{"formula": "short-circuited VN(001)/PbTiO3(001)/VN(001) heterostructure with PbTiO3 in the tetragonal P4mm phase", "case": "16 cation planes thick, ending in TiO2 below and PbO above, rock-salt VN strained to fit the film, abrupt single-domain model, at the bottom electrode", "xc": "PBEsol on r2SCAN+rVV10 geometries", "remark": "the same calculation in r2SCAN+rVV10 missed its lab check; the electrode is strained by up to 5.3%; sensitive to spin; carriers spilled into the film in r2SCAN+rVV10, so barriers and fields reflect a pinned band edge, not the interface; electrons in the film probably pin an interface's barrier; sensitive to the k-mesh; includes any change in the interface's bonding", "electron barrier change ΔΦn upon polarization switching (away from the electrode minus toward it) [eV]": 0.29}
{"formula": "short-circuited Mo(110)/Pca2_1-Hf0.5Zr0.5O2(001)/Mo(110) heterostructure", "case": "8 cation planes thick, ordered alloy, bcc Mo strained to fit the film, abrupt single-domain model, polarization counted from cubic fluorite, with 1/2 O added and 1/2 H added for each outermost cation at its top interface, at the bottom electrode", "xc": "r2SCAN+rVV10", "remark": "this method missed its lab check; includes any change in the interface's bonding", "electron barrier change ΔΦn upon polarization switching (away from the electrode minus toward it) [eV]": 0.08, "effective screening length λ_eff [Å]": 0.007}
{"formula": "a shorted capacitor of polar (Pca21) Hf0.5Zr0.5O2 (001) between RuAl(110) electrodes", "case": "8 cation planes thick, ordered alloy, CsCl-type RuAl strained to fit the film, abrupt single-domain model, polarization counted from cubic fluorite, with 1/2 O removed and 1/2 N added for each outermost cation at its top interface, at the bottom electrode", "xc": "r2SCAN+rVV10", "remark": "this method missed its lab check; includes any change in the interface's bonding", "electron barrier change ΔΦn upon polarization switching (away from the electrode minus toward it) [eV]": -0.02, "effective screening length λ_eff [Å]": -0.002}
{"formula": "zero-bias junction of FE Hf0.5Zr0.5O2(001) (Pca2_1) with N-terminated MoN(0001) on both sides", "case": "8 cation planes in the ordered alloy film, lattice mismatch taken up by straining the NiAs-type MoN, sharp-interface monodomain model, polarization relative to the cubic fluorite parent", "xc": "TASK on r2SCAN+rVV10 geometries", "remark": "the same calculation in r2SCAN+rVV10 missed its lab check; the electrode is strained by up to 8.1%; an electrode reconstructed; includes any change in the interface's bonding", "electron barrier change ΔΦn upon polarization switching (away from the electrode minus toward it) [eV]": -0.76}
{"formula": "a shorted capacitor of polar (Pca21) Hf0.5Zr0.5O2 (001) between Ti-ended TiN(111) electrodes", "case": "8 cation planes thick, ordered alloy, rock-salt TiN strained to fit the film, abrupt single-domain model, polarization counted from cubic fluorite, with 1/2 O added and 1/2 H added for each outermost cation at its top interface, at the top electrode", "xc": "PBEsol with a finer k-mesh on r2SCAN+rVV10 geometries", "remark": "the same calculation in r2SCAN+rVV10 missed its lab check; includes any change in the interface's bonding", "electron barrier change ΔΦn upon polarization switching (away from the electrode minus toward it) [eV]": -0.25}
{"formula": "short-circuited Ru(0001)/Pca2_1-Hf0.5Zr0.5O2(111)/Ru(0001) heterostructure", "case": "6 cation planes thick, ordered alloy, hcp Ru strained to fit the film, abrupt single-domain model, polarization counted from cubic fluorite, with In in place of all the outermost cations and 1/2 O removed for each outermost cation at its top interface, at the bottom electrode", "xc": "r2SCAN+rVV10", "remark": "this method missed its lab check; includes any change in the interface's bonding", "electron barrier change ΔΦn upon polarization switching (away from the electrode minus toward it) [eV]": -0.13, "effective screening length λ_eff [Å]": -0.016}
{"formula": "Pca2_1 Hf0.5Zr0.5O2(111) ferroelectric capacitor with Rh(111) electrodes under short-circuit boundary conditions", "case": "6 cation planes thick, ordered alloy, fcc Rh strained to fit the film, abrupt single-domain model, polarization counted from cubic fluorite, with 1/2 F added for each outermost cation at its top interface, at the bottom electrode", "xc": "PBEsol with a finer k-mesh on r2SCAN+rVV10 geometries", "remark": "the same calculation in r2SCAN+rVV10 missed its lab check; rough, as the potential in the film isn't linear; includes any change in the interface's bonding", "electron barrier change ΔΦn upon polarization switching (away from the electrode minus toward it) [eV]": 0.04}
{"formula": "short-circuited W(110)/Pca2_1-HfO2(001)/W(110) heterostructure", "case": "8 cation planes thick, bcc W strained to fit the film, abrupt single-domain model, polarization counted from cubic fluorite, with 1/2 O added and 1/2 H added for each outermost cation at its top interface, at the bottom electrode", "xc": "LDA on r2SCAN+rVV10 geometries", "remark": "the same calculation in r2SCAN+rVV10 missed its lab check; includes any change in the interface's bonding", "electron barrier change ΔΦn upon polarization switching (away from the electrode minus toward it) [eV]": -0.50}
{"formula": "a shorted capacitor of wurtzite Al0.67Sc0.33N (0001) on Ti-ended TiN(111) and under W(110)", "case": "8 cation planes thick, ordered alloy with zigzag chains of the rarer cation, rock-salt TiN and bcc W strained to fit the film, abrupt single-domain model, at the top electrode", "xc": "RPBE on r2SCAN+rVV10 geometries", "remark": "the same calculation in r2SCAN+rVV10 missed its lab check; the bottom electrode is strained by up to 5.6%; includes any change in the interface's bonding", "electron barrier change ΔΦn upon polarization switching (away from the electrode minus toward it) [eV]": -0.45}
{"formula": "a shorted capacitor of polar (Pca21) HfO2 (111) between Ru(0001) electrodes", "case": "6 cation planes thick, hcp Ru strained to fit the film, abrupt single-domain model, polarization counted from cubic fluorite, with 1/2 O removed and 1/2 F added for each outermost cation at its top interface, at the top electrode", "xc": "TASK on r2SCAN+rVV10 geometries", "remark": "the same calculation in r2SCAN+rVV10 missed its lab check; includes any change in the interface's bonding", "electron barrier change ΔΦn upon polarization switching (away from the electrode minus toward it) [eV]": -0.38}
{"formula": "Pt(111)/w-Al0.67Sc0.33N(0001)/Pt(111) capacitor in short circuit", "case": "8 cation planes thick, ordered alloy with zigzag chains of the rarer cation, fcc Pt strained to fit the film, single domain, with 1/3 O added for each outermost cation at its top interface, at the top electrode", "xc": "PBEsol on r2SCAN+rVV10 geometries", "remark": "the same calculation in r2SCAN+rVV10 missed its lab check; an interface reacted; includes any change in the interface's bonding", "electron barrier change ΔΦn upon polarization switching (away from the electrode minus toward it) [eV]": 0.54}
{"formula": "short-circuited W(110)/Pca2_1-Hf0.5Zr0.5O2(001)/W(110) heterostructure", "case": "8 cation planes thick, ordered alloy, bcc W strained to fit the film, abrupt single-domain model, polarization counted from cubic fluorite, with 1/2 O added for each outermost cation at its top interface, at the bottom electrode", "xc": "r2SCAN+rVV10", "remark": "this method missed its lab check; includes any change in the interface's bonding", "electron barrier change ΔΦn upon polarization switching (away from the electrode minus toward it) [eV]": -0.52, "effective screening length λ_eff [Å]": -0.041}
{"formula": "tetragonal (P4mm) PbZr0.5Ti0.5O3(001) sandwiched between short-circuited Au(001) electrodes", "case": "16 cation planes thick, ending in (Zr,Ti)O2 below and PbO above, ordered alloy, fcc Au strained to fit the film, abrupt single-domain model, at the bottom electrode", "xc": "r2SCAN+rVV10", "remark": "this method missed its lab check; sensitive to the k-mesh; includes any change in the interface's bonding", "electron barrier change ΔΦn upon polarization switching (away from the electrode minus toward it) [eV]": 1.26, "effective screening length λ_eff [Å]": 0.079}
{"formula": "Mo(110)/w-Zn0.67Mg0.33O(0001)/Mo(110) capacitor in short circuit", "case": "8 layers of cations, ordered alloy, minority-cation zigzag chains, bcc Mo electrode at the film's in-plane lattice constant, monodomain", "xc": "r2SCAN+rVV10", "remark": "this method missed its lab check; the electrode is strained by up to 5.3%; an interface reacted; carriers spilled into the film in r2SCAN+rVV10, so barriers and fields reflect a pinned band edge, not the interface; includes any change in the interface's bonding", "electron barrier change ΔΦn upon polarization switching (away from the electrode minus toward it) [eV]": -0.63, "effective screening length λ_eff [Å]": -0.033}
{"formula": "short-circuited Ti(0001)/Pca2_1-HfO2(001)/Ti(0001) heterostructure", "case": "8-cation-layer monodomain film, sharp interfaces, hcp Ti electrodes strained to the film lattice, P referenced to cubic fluorite", "xc": "PBEsol with a finer k-mesh on r2SCAN+rVV10 geometries", "remark": "the same calculation in r2SCAN+rVV10 missed its lab check; includes any change in the interface's bonding", "electron barrier change ΔΦn upon polarization switching (away from the electrode minus toward it) [eV]": 0.23}
{"formula": "Pt(111)/w-AlN(0001)/Pt(111) capacitor in short circuit", "case": "8 cation planes thick, fcc Pt strained to fit the film, abrupt single-domain model, with 1/3 N removed and 1/3 O added for each outermost cation at its top interface, at the top electrode", "xc": "TASK on r2SCAN+rVV10 geometries", "remark": "the same calculation in r2SCAN+rVV10 missed its lab check; an electrode reconstructed; includes any change in the interface's bonding", "electron barrier change ΔΦn upon polarization switching (away from the electrode minus toward it) [eV]": 0.80}